DFT results

monoclinic Zn3Sn2SiP6 [C2, no. 5]; PBEsol (remark: without LO-TO splitting); highest-frequency Γ mode without LO–TO splitting 469 cm^-1
tetragonal TiCo2Pt [P4/mmm, no. 123], under biaxial strain of -2.25% in the (001) plane, other dimensions fixed; SevenNet-l3i5 (machine-learned potential) (remark: without LO-TO splitting); highest-frequency Γ mode without LO–TO splitting 258 cm^-1
rhombohedral CdMg3SeTe3 [R3m, no. 160], at 2 gigapascals; r2SCAN+D3(BJ) (remark: without LO-TO splitting); highest-frequency Γ mode without LO–TO splitting 329 cm^-1
rhombohedral Pb3PtS7Te [R3m, no. 160], in the Sn3PtS7Te lattice; PBEsol (remark: doubtful: differences from other cells or methods may come from unequal k-meshes, smearings or other settings; without LO-TO splitting); highest-frequency Γ mode without LO–TO splitting 309 cm^-1
HgAlSF [P3m1]; r2SCAN+D3(BJ) (remark: without LO-TO splitting); highest-frequency Γ mode without LO–TO splitting 860 cm^-1
cubic Ag3SO4F [P-43m, no. 215]; r²SCAN (remark: without LO-TO splitting); highest-frequency Γ mode without LO–TO splitting 1053 cm^-1
tetragonal CoSn2 [I4/mcm, no. 140]; PBEsol (remark: without LO-TO splitting); highest-frequency Γ mode without LO–TO splitting 230 cm^-1
Sr4Au4As3P [Imm2]; PBEsol (remark: without LO-TO splitting); highest-frequency Γ mode without LO–TO splitting 309 cm^-1
tetragonal Li2InGaTe4 [I-4, no. 82], at 8 gigapascals; r²SCAN (remark: without LO-TO splitting); highest-frequency Γ mode without LO–TO splitting 483 cm^-1
trigonal Pd2AuIn2 [P3m1, no. 156]; PBEsol (remark: without LO-TO splitting); highest-frequency Γ mode without LO–TO splitting 208 cm^-1
tetragonal CaPdGa2Ge [I4mm, no. 107]; SOGGA11 (remark: without LO-TO splitting); highest-frequency Γ mode without LO–TO splitting 208 cm^-1
SrIrZn2 [R3m], -4.5% biaxial strain in the (0001) plane; r²SCAN (remark: without LO-TO splitting); highest-frequency Γ mode without LO–TO splitting 281 cm^-1